With r2SCAN+rVV10, we obtain for P42/mnm IrO2(100) on R-3m Sr3V2O8(01-12) (remark: this method failed a lab check: work of separation) an ideal work of separation of 1.78 J m⁻².